Calculated properties

Task: estimate the PBEsol result for Si: silicon with 1 N and 1 H added, and 3 Si removed, in charge state −2, structure b8916f.
Answer: energy referenced to the starting point -1.61 eV